First-principles data

* Au2Na [Fd-3m], on the lattice of Au2Bi: PBE (remark: without LO-TO splitting) ω_max(Γ) 166 cm-1
* ZrMoN2 [P-6m2], +3% shear strain between [1-100] and [11-20]: PBEsol D(E) averaged from about 0.2 eV below to about 0.2 eV above E_F 0.529 states/eV per atom, strain energy 4.410 meV per atom, τ_shear 4.386 GPa
* cubic lead(II) zirconate: LDA (remark: without LO-TO splitting) ω_max(Γ) 590 cm-1
* orthorhombic InGaS₂ [I222]: PET-OMAD-S (machine-learned potential) (remark: without LO-TO splitting) ω_max(Γ) 351 cm-1